compound, symmetry, theory, lowest optical phonon at the zone centre (negative if imaginary) [cm⁻¹]
PbZn5S4Te2, Cm, HSE06, 28.96
Ca₂Ni, "I4/mcm, #140", PET-OMat-S (machine-learned potential), -81.58